DFT results

Calculations on the (100) surface of In3Al2Sb5 in Imm2 (6.8 Å film) with r²SCAN yield an electron affinity (EA) of 4.5 eV.
Calculations on a Cs2H6NaSc(110) slab in Fm-3m (film 6.3 angstroms in thickness) with r²SCAN yield an electron affinity (EA) of 1.3 eV.
Calculations on a layered hexagonal MgMoN2(11-20) slab (film 4.3 angstroms in thickness) with MS1 yield an electron affinity (EA) of 3.7 eV.
With rVV10, we obtain for an atomically thin sheet of AsCoO4 in C2/m (4L) an electron affinity (EA) of 6.2 eV.